Simulation summary

With r²SCAN+U, we obtain for Cu₂WReO₆ (R3̄) a net moment per magnetic atom with spins free to turn of 0.00 μB. Calculations on epidote (Ca₂FeAl₂Si₃O₁₂(OH)) with r²SCAN+U yield a net moment per magnetic atom with spins free to turn of 0.00 μB. With r²SCAN+U, we obtain for LaCuO₃ (Pm3̄m) a net moment per magnetic atom with spins free to turn of 0.00 μB. Calculations on Ca₂Fe₃O₇ (P2₁) with DFT-r2SCAN yield a net moment per magnetic atom with spins free to turn of 0.00 μB. Calculations on ZnWO3 (C2/m) with r²SCAN+U yield a net moment per magnetic atom with spins free to turn of 0.00 μB. With r²SCAN+rVV10, we obtain for Hg₂Ru₂O₇ (Fd3̄m) a net moment per magnetic atom with spins free to turn of 0.00 μB. Calculations on AgTiF6 (P-1) with DFT-r2SCAN yield a net moment per magnetic atom with spins free to turn of 0.00 μB. Calculations on Cu3FeGaRh3O9 (P3m1) with r²SCAN+U+rVV10 yield a net moment per magnetic atom with spins free to turn of 0.00 μB.